DFT results

gas-phase dissociation SbH2Me → SbH2 + CH3 by CCSD(T)//ωB97X-D3(BJ) (remark: not checked against measurements) => bond dissociation energy at 0 K 2.36 eV
SnH2(SiH3) → SnH2 + SiH3 (gas phase) by r2SCAN-D4//ωB97X-D3(BJ) (remark: not checked against measurements) => bond dissociation energy at 0 K 1.78 eV
gas-phase dissociation AlMe3(PH3) → AlMe3 + PH3 by B2GP-PLYP-D3(BJ)//ωB97X-D3(BJ) (remark: not checked against measurements) => bond dissociation energy at 0 K 0.45 eV
Sb + O dissociation channel of the isolated SbO molecule by B2GP-PLYP-D3(BJ)//ωB97X-D3(BJ) (remark: not checked against measurements) => bond dissociation energy at 0 K 4.26 eV
gas-phase dissociation Ru(MeCp)(NH2) → Ru(MeCp) + NH2 by PBE0-D3(BJ)//ωB97X-D3(BJ) (remark: not checked against measurements) => bond dissociation energy at 0 K 3.92 eV
gas-phase dissociation Mo(C4H6)(CO)2 → Mo(CO)2 + 1,3-C4H6, ligand: butadiene by PBE0-D3(BJ)//ωB97X-D3(BJ) (remark: not checked against measurements; a ground state's spin is unsure) => bond dissociation energy at 0 K 3.04 eV
the gas-phase dissociation Al(CF3)Cl → AlCl + CF3 by CCSD(T)//ωB97X-D3(BJ) (remark: not checked against measurements) => bond dissociation energy at 0 K 1.26 eV
gas-phase dissociation PtCp(OH) → PtCp + OH by B2GP-PLYP-D3(BJ)//ωB97X-D3(BJ) (remark: not checked against measurements) => bond dissociation energy at 0 K 3.92 eV
gas-phase dissociation YCl2(OEt) → YCl2 + OEt by B2GP-PLYP-D3(BJ)//ωB97X-D3(BJ) (remark: not checked against measurements; a structure keeps a stray imaginary mode) => bond dissociation energy at 0 K 5.05 eV
dissociation of PtH2 into PtH and H in the gas phase by B2GP-PLYP-D3(BJ)//ωB97X-D3(BJ) (remark: not checked against measurements; includes a large, rough spin-orbit shift) => bond dissociation energy at 0 K 2.99 eV
gas-phase dissociation SiI(OMe) → Si(OMe) + I by B2GP-PLYP-D3(BJ)//ωB97X-D3(BJ) (remark: not checked against measurements) => bond dissociation energy at 0 K 3.14 eV
IrCl2(OH) → IrCl2 + OH (gas phase) by B2GP-PLYP-D3(BJ)//ωB97X-D3(BJ) (remark: not checked against measurements; a ground state's spin is unsure) => bond dissociation energy at 0 K 2.69 eV